Simulation summary

AlAs (space group F-43m, no. 216), aluminum recoil atom, bonded to 4 As, 144-atom cell at 0 K, kicked about 3° off [111], 3° from pointing at a bonded neighbour, on a line that passes 0.1 Å from the As atom 2.5 Å ahead | r2SCAN molecular dynamics (remark: not checked against measurements) | stored energy of the relaxed damage for a recoil energy of 24.8 eV: 11.23 eV
BN (space group F-43m, no. 216), nitrogen recoil atom, bonded to 4 B, 184-atom cell at 0 K, kicked about 3° off [-1-1-1], 3° from pointing at a bonded neighbour, on a line that passes 0.1 Å from the B atom 1.6 Å ahead, one trajectory after a recoil of 97.2 eV | r2SCAN molecular dynamics | PKA kinetic energy at t = 25.89 fs: 4.81 eV | PKA kinetic energy at t = 38.9 fs: 2.47 eV | PKA kinetic energy at t = 58.43 fs: 1.62 eV | PKA kinetic energy at t = 86.86 fs: 0.73 eV | PKA kinetic energy at t = 129.97 fs: 0.10 eV | PKA kinetic energy at t = 196.2 fs: 0.21 eV
amorphous In-Ga-Zn-O (In:Ga:Zn = 1:3:6), Ga atom (bonded to 4 O; 3.91 Å from the defect) at interstitial H (charge +1; as a hydroxyl; nearest metals Ga at 2.4 Å, Zn at 2.6 Å, Zn at 2.6 Å, Ga at 2.8 Å and Zn at 3.1 Å) | r²SCAN (remark: not checked against measurements; a learned potential made the glass; without the cell's charged background, about 0.2 eV higher per unit of positive charge; with the core hole its sign may differ) | ΔEB(Ga 1s, initial state) with respect to the pristine-film Ga average: 0.36 eV | initial-state contribution to the Ga 1s binding energy shift, referenced to the same atom with no defect present: 0.10 eV
CN4Si2 (space group Aea2, no. 41), Ir atom occupying a Si lattice site (IrSi) | HSE06 | nearest-neighbour Ir–N distance, charge state +1: 1.83 Å | displacement of Ir from the lattice site in charge state +1: 0.27 Å | nearest-neighbour Ir–N distance, charge state 0: 1.90 Å | displacement of Ir from the lattice site in charge state 0: 0.37 Å | nearest-neighbour Ir–N distance, charge state -1: 1.99 Å | displacement of Ir from the lattice site in charge state -1: 0.48 Å